First-principles data

Crystal	Space group	System	Functional	Result
Li2HgHF6	C2/m	neutral F vacancy (next to 1 Hg and 2 Li), 30-atom cell	r²SCAN	DOS near EF (about ±0.4 eV) 0.182 states/eV per atom
LuCuAl	P31m	neutral Al-on-Cu antisite (6-fold site), 27-atom cell	HSE06	DOS near EF (about ±0.4 eV) 0.329 states/eV per atom
α-AuTi	-	palladium dopant on a titanium site, 1 in 16	r2SCAN+SOC	DOS near EF (about ±0.4 eV) 0.651 states/eV per atom
InBPAs	Pmm2	-	LDA	DOS near EF (about ±0.4 eV) 0.116 states/eV per atom
cubic Al₇Cr	Fm3̄m	neutral aluminum-on-chromium antisite, 32-atom cell	revTPSS	DOS near EF (about ±0.4 eV) 0.444 states/eV per atom; spin polarisation near the Fermi level -3.06 %; net μ_spin per cell 9.681 μB; largest on-site spin moment 2.907 μB
AlB2-type ScB₂	-	ruthenium dopant on a scandium site, 1 in 8	HSE06	DOS near EF (about ±0.4 eV) 0.154 states/eV per atom
1T-TiSe₂	-	arsenic dopant on a titanium site, 1 in 9	LDA	DOS near EF (about ±0.4 eV) 0.304 states/eV per atom
WMoRu4Ir2	Amm2	neutral Ir vacancy, 32-atom cell	OFR2	DOS near EF (about ±0.4 eV) 0.785 states/eV per atom
orthorhombic Ga₅Zn₂Ba	Immm	-	r2SCAN+SOC	DOS near EF (about ±0.4 eV) 0.252 states/eV per atom
tetragonal AgAu₅Sb	P4/mmm	-	HSE12	DOS near EF (about ±0.4 eV) 0.286 states/eV per atom
tetragonal V₅S₄	I4/m	carbon dopant on a sulfur site, 1 in 12	HISS	DOS near EF (about ±0.4 eV) 0.328 states/eV per atom
orthorhombic Cu₃CoY₄	Pmm2	iron dopant on a copper site (site 3 of 3), 1 in 12	HSE06	DOS near EF (about ±0.4 eV) 0.653 states/eV per atom
Zr2TaNbSe4Te4	C2/m	-	r2SCAN+D3(BJ)	DOS near EF (about ±0.4 eV) 0.394 states/eV per atom; energy relative to the composition-weighted average of ZrTaSe₂Te₂ and ZrNbSe₂Te₂ in their P3̄m1 forms -0.884 meV per atom
hexagonal AlMgCa	P6̄2m	cadmium dopant on an aluminum site (next to 6 Ca and 3 Mg), 1 in 9	LDA	DOS near EF (about ±0.4 eV) 0.636 states/eV per atom
Ti5Sb3	P63/mcm	Sc substituting for Ti (8-fold site), 1 in 20	r²SCAN	DOS near EF (about ±0.4 eV) 0.749 states/eV per atom; spin polarisation near the Fermi level 13.82 %; net μ_spin per cell 7.843 μB; largest on-site spin moment 0.530 μB
SrAu2Ga2	P4/nmm	neutral C interstitial, 30-atom cell	r2SCAN+SOC	DOS near EF (about ±0.4 eV) 0.371 states/eV per atom